At the r2SCAN+rVV10 level, 2H-Te2W (space group P63/mmc, No. 194) shows a principal EFG component V_zz at the W site of -19.9 ×10²¹ V/m², an EFG asymmetry parameter η at the W site of 0.00, a principal EFG component V_zz at the Te site of -16.8 ×10²¹ V/m² and an EFG asymmetry parameter η at the Te site of 0.00.

At the r2SCAN+rVV10 level, rhombohedral B2Cl8CsLi (space group R-3, No. 148) shows a principal EFG component V_zz at the Cs site of 2.47 ×10²¹ V/m², an EFG asymmetry parameter η at the Cs site of 0.00, an absolute value of eQV_zz/h at the cesium nucleus of 0.205 MHz, a highest Cs NQR frequency of 0.044 MHz, a principal EFG component V_zz at the Li site of 0.00 ×10²¹ V/m² and a principal EFG component V_zz at the B site of -0.08 ×10²¹ V/m².